Crystal  Space group  Functional  g(E_F) [per eV per atom]
Y3Cu2Ge4  C2/m  r²SCAN  0.38
Sc3Co4Al  Pmmm  r²SCAN  0.30
ordered YCu2In0.5Ga1.5  P-4m2  r²SCAN  0.42
CaPdZn3  Cmcm  r²SCAN  0.41
Au4ZnGa  Cmc21  r²SCAN  0.24
Sc3C2F  Immm  r²SCAN  0.024
ZrRhPtCu  Pmmm  r²SCAN  0.18
Ag4Zn2F9  C2/c  r²SCAN  0.50